Computed values

crystal; space group; system; observed; theory; remark; result
Sc₂TaCo; Imm2; -; -; DFT-r2SCAN; -; B_0 103 GPa
CaMgCo₄; F4̄3m; -; -; r2SCAN-L; -; formation energy 0.02 eV atom⁻¹
TaRuGe; P-6m2; -; -; PET-OMAD-S (machine-learned potential); -; "arithmetic mean of the Voigt and Reuss shear moduli 75.35 GPa; polycrystalline Young's modulus (Hill) 202.9 GPa; C11 360.6 GPa; C12 214.0 GPa; C13 120.2 GPa; C33 361.8 GPa"
elemental bromine (Br); Immm; -; Br2 (solid, Cmce): density 4.05 g/cm³; r2SCAN+D3(BJ); -; "mass per unit volume 4.477 g/cc; average nearest-neighbor distance ⟨d_NN⟩ 2.598 angstrom; cell length a 2.598 angstrom; lattice parameter b 3.295 angstrom; lattice parameter c 6.925 angstrom; shortest distance between bromine and a neighbouring atom 2.598 angstrom"
La3RuSn; Pm-3m; -; -; optPBE-vdW; without LO-TO splitting; maximum zone-center phonon frequency (no LO-TO splitting) 126 cm⁻¹
ZrTi₂PdNi₃P₄; Pm; +3% biaxial strain in the (001) plane, other dimensions held; -; CHGNet 0.3.0 (machine-learned potential); -; "strain energy per atom 20.51 meV/atom; average of the two in-plane principal stresses (tension taken as positive) 6.980 GPa"
Ca3Ni7SiGe; R-3m; R-3m order with 100% unlike pairs; -; r2SCAN+rVV10; -; mean atomic volume 14.6 Å³/atom
Au₈Li; I4/mmm; on the lattice of Pt8Li; -; DFT-HSE06; -; average DOS within approximately ±0.2 eV of the Fermi level 0.201 states/eV per atom